Computed values

Within r2SCAN meta-GGA, NbNi6Zn (P4/mmm) is found to have an electric field gradient (EFG) Vzz at niobium nuclei of 1.31 ×10²¹ V/m², a Nb quadrupolar asymmetry parameter ηQ of 0.00, an absolute value of the nuclear quadrupole coupling constant of niobium of 10.2 MHz, a highest-frequency Nb NQR line of 1.69 MHz, an electric field gradient (EFG) Vzz at zinc nuclei of 0.44 ×10²¹ V/m² and a Zn quadrupolar asymmetry parameter ηQ of 0.00.
Within r2SCAN+rVV10, PdBiSb (P4/nmm) is found to have an electric field gradient (EFG) Vzz at palladium nuclei of 0.54 ×10²¹ V/m², a Pd quadrupolar asymmetry parameter ηQ of 0.00, an absolute value of the nuclear quadrupole coupling constant of palladium of 8.58 MHz, a highest-frequency Pd NQR line of 2.57 MHz, an electric field gradient (EFG) Vzz at bismuth nuclei of 17.6 ×10²¹ V/m² and a Bi quadrupolar asymmetry parameter ηQ of 0.00.
Within r2SCAN+U+rVV10, K3Cr2Cl9 (P63/m) is found to have an electric field gradient (EFG) Vzz at chromium nuclei of -0.133 ×10²¹ V/m², a Cr quadrupolar asymmetry parameter ηQ of 0.14, an absolute value of the nuclear quadrupole coupling constant of chromium of 0.483 MHz and a highest-frequency Cr NQR line of 0.242 MHz.
La3RhZn (Fmmm) was studied in r2SCAN meta-GGA, where its electric field gradient (EFG) Vzz at rhodium nuclei equals 3.46 ×10²¹ V/m², its Rh quadrupolar asymmetry parameter ηQ equals 0.76, its electric field gradient (EFG) Vzz at zinc nuclei equals -0.91 ×10²¹ V/m², its Zn quadrupolar asymmetry parameter ηQ equals 0.87, its absolute value of the nuclear quadrupole coupling constant of zinc equals 2.70 MHz and its highest-frequency Zn NQR line equals 0.728 MHz.
Ni7Ge2Si (I4/mmm) was studied in r2SCAN meta-GGA, where its electric field gradient (EFG) Vzz at germanium nuclei equals -2.10 ×10²¹ V/m², its Ge quadrupolar asymmetry parameter ηQ equals 0.00, its absolute value of the nuclear quadrupole coupling constant of germanium equals 9.94 MHz, its highest-frequency Ge NQR line equals 1.66 MHz, its electric field gradient (EFG) Vzz at silicon nuclei equals -1.23 ×10²¹ V/m² and its Si quadrupolar asymmetry parameter ηQ equals 0.00.
La4N2S3 (C2/c) was studied in r2SCAN meta-GGA, where its electric field gradient (EFG) Vzz at nitrogen nuclei equals 0.71 ×10²¹ V/m², its N quadrupolar asymmetry parameter ηQ equals 0.69, its absolute value of the nuclear quadrupole coupling constant of nitrogen equals 0.352 MHz and its highest-frequency N NQR line equals 0.325 MHz.
Within r2SCAN+rVV10, Rb2UO2I4 (C2/m) is found to have an electric field gradient (EFG) Vzz at rubidium nuclei of -0.43 ×10²¹ V/m², a Rb quadrupolar asymmetry parameter ηQ of 0.69, an absolute value of the nuclear quadrupole coupling constant of rubidium of 1.38 MHz, a highest-frequency Rb NQR line of 0.740 MHz, an electric field gradient (EFG) Vzz at uranium nuclei of 59.8 ×10²¹ V/m² and a U quadrupolar asymmetry parameter ηQ of 0.06.
Within r2SCAN meta-GGA, Ti3Ir2CuGaAl2 (Amm2) is found to have an electric field gradient (EFG) Vzz at copper nuclei of 2.17 ×10²¹ V/m², a Cu quadrupolar asymmetry parameter ηQ of 0.35, an absolute value of the nuclear quadrupole coupling constant of copper of 11.6 MHz, a highest-frequency Cu NQR line of 5.90 MHz, an electric field gradient (EFG) Vzz at gallium nuclei of 5.99 ×10²¹ V/m² and a Ga quadrupolar asymmetry parameter ηQ of 0.59.
Within r2SCAN meta-GGA, CeNiSn3 (Cmmm) is found to have an electric field gradient (EFG) Vzz at nickel nuclei of -3.33 ×10²¹ V/m², a Ni quadrupolar asymmetry parameter ηQ of 0.17, an absolute value of the nuclear quadrupole coupling constant of nickel of 13.0 MHz and a highest-frequency Ni NQR line of 6.55 MHz.
MnNpSn2S5 (Cmc21) was studied in r2SCAN+rVV10, where its electric field gradient (EFG) Vzz at manganese nuclei equals -3.30 ×10²¹ V/m², its Mn quadrupolar asymmetry parameter ηQ equals 0.89, its absolute value of the nuclear quadrupole coupling constant of manganese equals 26.3 MHz and its highest-frequency Mn NQR line equals 7.09 MHz.
Within r2SCAN meta-GGA, NaPd4As3 (Imm2) is found to have an electric field gradient (EFG) Vzz at sodium nuclei of 0.32 ×10²¹ V/m², a Na quadrupolar asymmetry parameter ηQ of 0.49, an absolute value of the nuclear quadrupole coupling constant of sodium of 0.805 MHz and a highest-frequency Na NQR line of 0.418 MHz.
CaSn2S4 (Pnma) was studied in r2SCAN+rVV10, where its electric field gradient (EFG) Vzz at calcium nuclei equals 0.81 ×10²¹ V/m², its Ca quadrupolar asymmetry parameter ηQ equals 0.17, its absolute value of the nuclear quadrupole coupling constant of calcium equals 0.804 MHz and its highest-frequency Ca NQR line equals 0.172 MHz.
TlHg2InCl4 (P1) was studied in r2SCAN+rVV10, where its electric field gradient (EFG) Vzz at thallium nuclei equals -12.4 ×10²¹ V/m², its Tl quadrupolar asymmetry parameter ηQ equals 0.62, its electric field gradient (EFG) Vzz at indium nuclei equals 5.61 ×10²¹ V/m², its In quadrupolar asymmetry parameter ηQ equals 0.65, its absolute value of the nuclear quadrupole coupling constant of indium equals 105 MHz and its highest-frequency In NQR line equals 16.8 MHz.
Within r2SCAN meta-GGA, Mg2Rh5SnB2 (P4/mbm) is found to have an electric field gradient (EFG) Vzz at magnesium nuclei of 0.45 ×10²¹ V/m², a Mg quadrupolar asymmetry parameter ηQ of 0.32, an absolute value of the nuclear quadrupole coupling constant of magnesium of 2.17 MHz, a highest-frequency Mg NQR line of 0.638 MHz, an electric field gradient (EFG) Vzz at tin nuclei of 13.2 ×10²¹ V/m² and a Sn quadrupolar asymmetry parameter ηQ of 0.00.
Fe5AlSi4 (P4/mmm) was studied in r2SCAN meta-GGA, where its electric field gradient (EFG) Vzz at aluminum nuclei equals 0.84 ×10²¹ V/m², its Al quadrupolar asymmetry parameter ηQ equals 0.00, its absolute value of the nuclear quadrupole coupling constant of aluminum equals 2.98 MHz and its highest-frequency Al NQR line equals 0.893 MHz.
Within r2SCAN meta-GGA, La2PtZnIn (P21/m) is found to have an electric field gradient (EFG) Vzz at zinc nuclei of -3.83 ×10²¹ V/m², a Zn quadrupolar asymmetry parameter ηQ of 0.51, an absolute value of the nuclear quadrupole coupling constant of zinc of 11.3 MHz, a highest-frequency Zn NQR line of 3.24 MHz, an electric field gradient (EFG) Vzz at indium nuclei of 2.91 ×10²¹ V/m² and an In quadrupolar asymmetry parameter ηQ of 0.28.
UVSe3 (Pnma) was studied in r2SCAN meta-GGA, where its electric field gradient (EFG) Vzz at vanadium nuclei equals 1.57 ×10²¹ V/m², its V quadrupolar asymmetry parameter ηQ equals 0.81, its absolute value of the nuclear quadrupole coupling constant of vanadium equals 1.97 MHz and its highest-frequency V NQR line equals 0.393 MHz.
CsGa(SeO4)2 (C2/m) was studied in r2SCAN meta-GGA, where its electric field gradient (EFG) Vzz at cesium nuclei equals -6.69 ×10²¹ V/m², its Cs quadrupolar asymmetry parameter ηQ equals 0.66, its absolute value of the nuclear quadrupole coupling constant of cesium equals 0.555 MHz, its highest-frequency Cs NQR line equals 0.113 MHz, its electric field gradient (EFG) Vzz at gallium nuclei equals 1.41 ×10²¹ V/m² and its Ga quadrupolar asymmetry parameter ηQ equals 0.45.
Within r2SCAN+rVV10, RbLiZnBr4 (P21/m) is found to have an electric field gradient (EFG) Vzz at rubidium nuclei of -1.93 ×10²¹ V/m², a Rb quadrupolar asymmetry parameter ηQ of 0.03, an absolute value of the nuclear quadrupole coupling constant of rubidium of 6.22 MHz, a highest-frequency Rb NQR line of 3.11 MHz, an electric field gradient (EFG) Vzz at lithium nuclei of -0.074 ×10²¹ V/m² and a Li quadrupolar asymmetry parameter ηQ of 0.71.
Within r2SCAN meta-GGA, HfZrRh (P4/mmm) is found to have an electric field gradient (EFG) Vzz at hafnium nuclei of 8.28 ×10²¹ V/m², a Hf quadrupolar asymmetry parameter ηQ of 0.00, an absolute value of the nuclear quadrupole coupling constant of hafnium of 674 MHz, a highest-frequency Hf NQR line of 145 MHz, an electric field gradient (EFG) Vzz at zirconium nuclei of 2.83 ×10²¹ V/m² and a Zr quadrupolar asymmetry parameter ηQ of 0.00.
ordered SnI0.5Cl1.5 (C2/m) was studied in r2SCAN+rVV10, where its electric field gradient (EFG) Vzz at iodine nuclei equals -26.8 ×10²¹ V/m², its I quadrupolar asymmetry parameter ηQ equals 0.17, its absolute value of the nuclear quadrupole coupling constant of iodine equals 445 MHz and its highest-frequency I NQR line equals 133 MHz.
CrMnB2 (Amm2) was studied in r2SCAN meta-GGA, where its electric field gradient (EFG) Vzz at chromium nuclei equals -2.11 ×10²¹ V/m², its Cr quadrupolar asymmetry parameter ηQ equals 0.69, its absolute value of the nuclear quadrupole coupling constant of chromium equals 7.66 MHz, its highest-frequency Cr NQR line equals 4.12 MHz, its electric field gradient (EFG) Vzz at manganese nuclei equals 1.26 ×10²¹ V/m² and its Mn quadrupolar asymmetry parameter ηQ equals 0.96.
MgTiNi2 (P4/mmm) was studied in r2SCAN meta-GGA, where its electric field gradient (EFG) Vzz at magnesium nuclei equals -0.87 ×10²¹ V/m², its Mg quadrupolar asymmetry parameter ηQ equals 0.00, its absolute value of the nuclear quadrupole coupling constant of magnesium equals 4.20 MHz, its highest-frequency Mg NQR line equals 1.26 MHz, its electric field gradient (EFG) Vzz at titanium nuclei equals 1.32 ×10²¹ V/m² and its Ti quadrupolar asymmetry parameter ηQ equals 0.00.
CaPd2PtB (P4mm) was studied in r2SCAN meta-GGA, where its electric field gradient (EFG) Vzz at calcium nuclei equals 1.06 ×10²¹ V/m², its Ca quadrupolar asymmetry parameter ηQ equals 0.00, its absolute value of the nuclear quadrupole coupling constant of calcium equals 1.04 MHz, its highest-frequency Ca NQR line equals 0.223 MHz, its electric field gradient (EFG) Vzz at palladium nuclei equals -5.32 ×10²¹ V/m² and its Pd quadrupolar asymmetry parameter ηQ equals 0.83.
Within r2SCAN meta-GGA, Pd5SnSe (P4/mmm) is found to have an electric field gradient (EFG) Vzz at tin nuclei of -2.55 ×10²¹ V/m², a Sn quadrupolar asymmetry parameter ηQ of 0.00, an electric field gradient (EFG) Vzz at selenium nuclei of 7.52 ×10²¹ V/m² and a Se quadrupolar asymmetry parameter ηQ of 0.00.
Within r2SCAN meta-GGA, sodium triniobate (Ibam) is found to have an electric field gradient (EFG) Vzz at sodium nuclei of 0.70 ×10²¹ V/m², a Na quadrupolar asymmetry parameter ηQ of 0.33, an absolute value of the nuclear quadrupole coupling constant of sodium of 1.75 MHz and a highest-frequency Na NQR line of 0.891 MHz.
ZrBe5 (P6/mmm) was studied in r2SCAN meta-GGA, where its electric field gradient (EFG) Vzz at zirconium nuclei equals 1.22 ×10²¹ V/m², its Zr quadrupolar asymmetry parameter ηQ equals 0.00, its absolute value of the nuclear quadrupole coupling constant of zirconium equals 5.20 MHz and its highest-frequency Zr NQR line equals 1.56 MHz.
Sc6Ru7Al16 (Fm-3m) was studied in r2SCAN meta-GGA, where its electric field gradient (EFG) Vzz at scandium nuclei equals 5.19 ×10²¹ V/m², its Sc quadrupolar asymmetry parameter ηQ equals 0.00, its absolute value of the nuclear quadrupole coupling constant of scandium equals 27.6 MHz and its highest-frequency Sc NQR line equals 5.92 MHz.
Cs2CaCe2Se6 (C2/m) was studied in r2SCAN+rVV10, where its electric field gradient (EFG) Vzz at cesium nuclei equals -10.7 ×10²¹ V/m², its Cs quadrupolar asymmetry parameter ηQ equals 0.15, its absolute value of the nuclear quadrupole coupling constant of cesium equals 0.887 MHz, its highest-frequency Cs NQR line equals 0.190 MHz, its electric field gradient (EFG) Vzz at calcium nuclei equals 0.97 ×10²¹ V/m² and its Ca quadrupolar asymmetry parameter ηQ equals 0.19.
Within r2SCAN meta-GGA, YAu2Al2 (P4/nmm) is found to have an electric field gradient (EFG) Vzz at yttrium nuclei of 3.21 ×10²¹ V/m² and an Y quadrupolar asymmetry parameter ηQ of 0.00.
Within r2SCAN meta-GGA, Rh2PdB2 (Cc) is found to have an electric field gradient (EFG) Vzz at palladium nuclei of -4.57 ×10²¹ V/m², a Pd quadrupolar asymmetry parameter ηQ of 0.87, an absolute value of the nuclear quadrupole coupling constant of palladium of 72.9 MHz and a highest-frequency Pd NQR line of 19.7 MHz.
Within r2SCAN+U, MgV2O2F6 (P1) is found to have an electric field gradient (EFG) Vzz at magnesium nuclei of -1.09 ×10²¹ V/m², a Mg quadrupolar asymmetry parameter ηQ of 0.90, an absolute value of the nuclear quadrupole coupling constant of magnesium of 5.23 MHz and a highest-frequency Mg NQR line of 1.41 MHz.